DFT results

crystal & space group & system & functional & remark & result \\
\hline
indium gallium zinc oxide (InGaZnO4) & P2/m & pair made of a magnesium substitutional on zinc and a tungsten substitutional on indium, an ordered alloy & r²SCAN & - & binding energy (positive if they attract) (Mg_Zn(0) + W_In(+2) → Mg_Zn–W_In(+2)) 0.01 eV; binding energy (positive if they attract) (Mg_Zn(0) + W_In(+1) → Mg_Zn–W_In(+1)) 0.01 eV \\
monoclinic ZnWO4 & - & tungsten-site vacancy & r²SCAN with HSE06 band edges & further charges may be stable & transition level above valence band (-2/-3) 3.31 eV; transition level below conduction band (-2/-3) 1.07 eV; transition level above valence band (-3/-6) 3.39 eV; transition level below conduction band (-3/-6) 1.00 eV \\
NaLi3SiO4 & I41/a & Mg on Na's site & HSE & further charges may be stable & transition level above valence band (+1/0) 5.75 eV; transition level below conduction band (+1/0) 0.72 eV \\
LiTlNd2Mo4O16 & C2/c & Li vacancy, in the growth that favours it most & r²SCAN with HSE06 band edges & further charges may be stable & formation energy with Fermi level in mid gap 0.42 eV \\